DFT (PBEsol) gives Sr2CuInO3S (space group P4/nmm) (-0.8% biaxial strain in the (001) plane) a lowest ω_opt(Γ) (< 0 if imaginary) of -48.36 cm⁻¹.
DFT (r2SCAN) gives CoPtF6 (space group R-3) (+0.8% biaxial strain in the (10-10) plane) a lowest ω_opt(Γ) (< 0 if imaginary) of 143.3 cm⁻¹.